## the gas-phase dissociative electron attachment e⁻ + ZnCl(dmae) → ZnCl + dmae⁻, dmae: 2-dimethylaminoethoxo
PBE0-D3(BJ)//ωB97X-D3(BJ) results
remark: not checked against measurements
thermodynamic threshold energy at 0 K: 2.40 eV